Simulation summary

gaseous tris(dimethylamido)bismuth (Bi(NMe2)3), Bi atom (bonded to 3 N), isolated molecular species
functional: r²SCAN ΔSCF on r²SCAN+rVV10 geometries
remark: its lab check passed, but lacked some of these elements; its calibration, in a metal, may not carry over
Bi 4f7/2 XPS binding energy on the vacuum scale with single-line experimental calibration: 163.76 eV

gaseous triphenylbismuth (BiPh3), Bi atom (bonded to 3 C), isolated molecular species
functional: PBEsol ΔSCF on r²SCAN+rVV10 geometries
remark: its lab check passed, but lacked some of these elements; its calibration, in a metal, may not carry over
Bi 4f7/2 XPS binding energy on the vacuum scale with single-line experimental calibration: 163.15 eV